the gas-phase dissociation AsHF → AsF + H by ωB97M-V//ωB97X-D3(BJ) (remark: not checked against measurements) → bond dissociation energy (BDE) at 0 K 2.79 eV
gas-phase dissociation AlH3(OMe2) → AlH3 + Me2O by CCSD(T)//ωB97X-D3(BJ) (remark: not checked against measurements) → bond dissociation energy (BDE) at 0 K 1.00 eV
gas-phase dissociation SiMe(OH)3 → Si(OH)3 + CH3 by B2GP-PLYP-D3(BJ)//ωB97X-D3(BJ) (remark: not checked against measurements) → bond dissociation energy (BDE) at 0 K 4.05 eV
unimolecular decomposition of CHBrI(g) to CHI(g) and Br(g) by ωB97M-V//ωB97X-D3(BJ) (remark: not checked against measurements; a ground state's spin is unsure) → bond dissociation energy (BDE) at 0 K 3.00 eV
the gas-phase dissociation SnH2(SiH3) → SnH(SiH3) + H by B2GP-PLYP-D3(BJ)//ωB97X-D3(BJ) (remark: not checked against measurements) → bond dissociation energy (BDE) at 0 K 2.05 eV
the gas-phase dissociation LaEtCl2 → LaEtCl + Cl by PBE0-D3(BJ)//ωB97X-D3(BJ) (remark: not checked against measurements) → bond dissociation energy (BDE) at 0 K 5.32 eV
splitting of HBr(g) into atomic bromine and atomic hydrogen by CCSD(T)//ωB97X-D3(BJ) (remark: not checked against measurements) → bond dissociation energy (BDE) at 0 K 3.67 eV
the gas-phase dissociation TeH(NHMe) → TeH + NHMe by PBE0-D3(BJ)//ωB97X-D3(BJ) (remark: not checked against measurements) → bond dissociation energy (BDE) at 0 K 1.82 eV